DFT results

| Compound | Space group | Theory | Shear modulus [GPa] | Young's modulus [GPa] | Poisson ratio | Density [g/cm³] | Hydrostatic bulk modulus [GPa] | Universal anisotropy index |
|---|---|---|---|---|---|---|---|---|
| Y3Zn8 | Immm | r2SCAN | 36.3 | 94.2 | 0.30 | 6.29 | 74.9 | 1.6 |
| triclinic CaWON<sub>2</sub> | P1, no. 1 | r2SCAN | 86.7 | 219 | 0.26 | 7.33 | 146 | 0.61 |
| monoclinic (NH₄)₂SrFe(CN)₆·2H₂O | #15 | r²SCAN+rVV10 | 11.8 | 32.0 | 0.36 | 1.91 | 37.0 | 1.4 |
| tetragonal MgHg<sub>2</sub>Cd<sub>2</sub>Se<sub>5</sub> | I-4m2, no. 119 | r²SCAN+rVV10 | 14.1 | 38.9 | 0.38 | 6.17 | 52.9 | 1.4 |